DFT results

Within HSE06@PBE, a film, in (11-20) orientation, of potassium bismuth disulfide (roughly 10 angstroms thick) is found to have a calculated smallest direct gap of 1.837 eV.